DFT results

- V$_4$PS$_8$ (F$\bar{4}$3m), neutral vacant S site (4-fold site), supercell of 26 atoms: r²SCAN (remark: doubtful) density of states within about 0.4 eV of the Fermi level 0.379 states/eV per atom, spin polarisation near the Fermi level -12.31 %, net spin moment of the cell 5.853 μB, largest spin moment on one atom 1.334 μB
- RuLa$_3$Te (C2/m), Te-site Br, 1 of 6 replaced: vdW-DF2 (remark: doubtful: the cells may differ in a second way, such as a distortion that only some of them made, so their differences needn't come from the stated change) density of states within about 0.4 eV of the Fermi level 0.762 states/eV per atom
- Zr4PN2 (Cmcm), neutral He interstitial, 28-atom cell: HSE density of states within about 0.4 eV of the Fermi level 0.346 states/eV per atom
- WS$_2$O (P4/mmm): SOGGA density of states within about 0.4 eV of the Fermi level 0.302 states/eV per atom